amorphous Ta2O5 with 4.7×10¹⁴ OH/cm², reaction OH* + Hacac → acac* + H2O (Hacac = acetylacetone (enol)), 1.27 nm² supercell | optB88-vdW//r²SCAN+rVV10 (remark: not checked against measurements; one patch of a glass that a learned potential made; the slab has a lower form) | reaction energy with the products still adsorbed, referenced to the separated reactants: -1.18 eV | reaction energy from the separated reactants to the separated products: -0.95 eV | desorption energy E_des of the gas-phase product: 0.23 eV
gas-phase dissociative electron attachment e⁻ + Ti(C5Me5)(OMe)3 → Ti(C5Me5)(OMe)2 + OCH3⁻ | ωB97M-V//ωB97X-D3(BJ) (remark: not checked against measurements) | thermochemical threshold E_th(0 K): 2.04 eV
bare Cu(111), inhibitor layer of benzotriazole (bound by benzotriazole → C6H4N3* + ½ H2), 1.48 nm² cell | r²SCAN+rVV10 (remark: this method missed its lab check on layers' densities and losses) | saturation packing density, limited by available sites or by a loss of over 0.7 eV in energy gain relative to the first molecule: 4.7 molecules per nm²
bixbyite In2O3 (Ia-3), Fe on In's site, charge +1, spin 2, on the In site with 6 O at a mean 2.19 Å, about C2 symmetry, nucleus: In with 6 O at 2.16 to 2.32 Å, 3.81 Å from the atom with the most spin, mean of 2 alike | r²SCAN on HSE06 geometries (remark: the isotropic part lacks core polarization) | isotropic part of the ¹¹⁵In hyperfine interaction: 8.47 MHz | ¹¹⁵In dipolar hyperfine coupling T (A∥ = A_iso + 2T): 0.61 MHz